Ti2SiPTe2 (space group P-4m2)
functional: LAK
remark: doubtful: it includes the strain energy of another functional's geometry
formation enthalpy: -0.63 eV/atom

Ag$_3$Ni$_3$La$_2$Sr (space group P$\bar{6}$2m, No. 189)
functional: WC
remark: doubtful: it includes the strain energy of another functional's geometry
formation enthalpy: -0.07 eV/atom